Computed values

CdZnTe₂(100) [zincblende (110)] with a LaZn(110) overlayer, lattice match 3; r2SCAN+rVV10; minimum atom–atom distance between film and substrate 2.60 Å; interface dipole potential -1.10 eV
BP(100) with a Cu₂CdGeTe₄(001) overlayer; r2SCAN+rVV10; minimum atom–atom distance between film and substrate 2.11 Å
Cu₂HgGeS₄(110) with a TiW(110) [bcc (110)] overlayer; r2SCAN+rVV10; minimum atom–atom distance between film and substrate 2.36 Å; interface dipole potential -0.575 eV
Zn₂V₂O₇(110) with a ZrAl₃(101) overlayer; r2SCAN+rVV10; minimum atom–atom distance between film and substrate 1.76 Å; interface dipole potential -0.385 eV